Calculated properties

## tetragonal BaNi2Ge2 (101) surface (No. 139), Ge-terminated, with Ni beneath
r2SCAN results
γ_surf: 0.93 J/m²

## monoclinic WO2 (011) surface, O-terminated, with O and W4O4 beneath
r2SCAN+U results
γ_surf: 1.65 J/m²

## monoclinic BaNi(SO4)2 (11-1) surface (No. 12), terminated by a half-occupied layer of BaO2, with SO beneath
r2SCAN+U results
γ_surf: 0.57 J/m²

## monoclinic Mg2P2Se6 (001) surface (No. 12), terminated by 3 Se, with P beneath
r2SCAN+rVV10 results
γ_surf: 0.13 J/m²

## tetragonal ZrPd2Pt5 (114) surface (No. 139), ZrPd2Pt5-terminated, with ZrPd2Pt5 beneath
r2SCAN results
γ_surf: 1.73 J/m²

## tetragonal Au3SnSb2 (101) surface (No. 139), terminated by a half-occupied layer of Sn, with Au beneath
r2SCAN results
γ_surf: 0.67 J/m²

## rhombohedral SrTiO3 (11-20) surface (No. 167), terminated by 2 O, with O beneath
r2SCAN results
γ_surf: 1.25 J/m²

## cubic UPt4Au (100) surface (No. 216), terminated by a half-occupied layer of U, with 2 Pt beneath
r2SCAN results
γ_surf: 1.72 J/m²

## Ba3Mo2O2(PO4)4 (P-1), (010) surface, ending in O over O and Ba2O2
r2SCAN+U results
γ_surf: 0.48 J/m²

## trigonal CsK2Sc(PO4)2 (01-11) surface (No. 164), terminated by a half-occupied layer of CsO2, with K beneath
r2SCAN results
γ_surf: 0.60 J/m²

## monoclinic CuMg(SeO4)2 (10-2) surface (No. 14), O-terminated, with a half-occupied layer of Cu and O beneath
r2SCAN results
γ_surf: 0.47 J/m²

## tetragonal Ti3Pt4Bi2Sb2 (101) surface (No. 121), terminated by a half-occupied layer of Bi, with Pt beneath
r2SCAN results
γ_surf: 1.33 J/m²

## orthorhombic Zr3GaO (100) surface (No. 63), Zr3GaO-terminated, with Zr3GaO beneath
r2SCAN results
γ_surf: 1.98 J/m²

## monoclinic Rb8Fe2O7 (010) surface (No. 14), Rb-terminated, with Rb, O, FeO2, Rb, Rb, O, Rb, Rb, FeO2, O, Rb, Rb, Rb, Rb, O, FeO2, Rb and Rb beneath
r2SCAN+U results
γ_surf: 0.33 J/m²

## hexagonal Zr5NiSb3 (10-10) surface (No. 193), Sb-terminated, with Zr beneath
r2SCAN results
γ_surf: 1.16 J/m²

## orthorhombic ErNiB4 (100) surface (No. 55), B-terminated, with B, ErNiB, B, B, ErNiB, B, B, B and B beneath
r2SCAN results
γ_surf: 3.00 J/m²

## FeSi-type RhSi (100) surface, RhSi-terminated, with RhSi beneath
r2SCAN results
γ_surf: 1.52 J/m²

## monoclinic As2TeSe2 (100) surface (No. 12), Te-terminated, with As beneath
r2SCAN+rVV10 results
γ_surf: 0.21 J/m²

## tetragonal ordered W0.75Mo0.25 (110) surface (No. 123), terminated by a half-occupied layer of WMo, with 2 W beneath
r2SCAN results
γ_surf: 3.85 J/m²

## rhombohedral CaAuAl4Ge2 (0001) surface (No. 166), terminated by a half-occupied layer of Ca, with Ge beneath
r2SCAN results
γ_surf: 1.02 J/m²

## CaSi(PO4)2 (C2/m), (11-2) surface, ending in O over O
r2SCAN results
γ_surf: 0.69 J/m²

## triclinic La4Zr3O12 (031) surface (No. 2), La4Zr3O12-terminated, with La4Zr3O12 beneath
r2SCAN results
γ_surf: 1.06 J/m²

## monoclinic Sr9Cu2Zn4O14 (20-1) surface (No. 12), O-terminated, with O and Sr beneath
r2SCAN results
γ_surf: 1.12 J/m²

## orthorhombic SrGaH5 (100) surface (No. 62), terminated by 3 H, with Ga, 2 H, Sr, Sr, 2 H, Ga, H, 2 H and 3 H beneath
r2SCAN results
γ_surf: 0.24 J/m²

## hexagonal Ho2In (10-10) surface (No. 194), HoIn-terminated, with 2 Ho beneath
r2SCAN results
γ_surf: 1.17 J/m²

## CuSbSe (Pnma), (100) surface, ending in CuSe over Sb
r2SCAN results
γ_surf: 0.36 J/m²

## Fe5Si (P-3m1), (10-10) surface, ending in 2 Fe over FeSi
r2SCAN results
γ_surf: 2.54 J/m²

## tetragonal TaMo2B2 (201) surface (No. 127), B-terminated, with Mo beneath
r2SCAN results
γ_surf: 2.67 J/m²

## orthorhombic Ba2In2O5 (010) surface (No. 25), terminated by a half-occupied layer of InO2, with Ba beneath
r2SCAN results
γ_surf: 1.26 J/m²

## tetragonal Sc2MgPd4Al (101) surface (No. 123), terminated by a half-occupied layer of MgAl, with 2 Pd beneath
r2SCAN results
γ_surf: 1.56 J/m²

## PbS (Cmcm), (111) surface, ending in PbS over PbS
r2SCAN+rVV10 results
γ_surf: 0.41 J/m²

## orthorhombic CaLaCuSe2S (130) surface (No. 63), Cu-terminated, with CaS beneath
r2SCAN results
γ_surf: 0.47 J/m²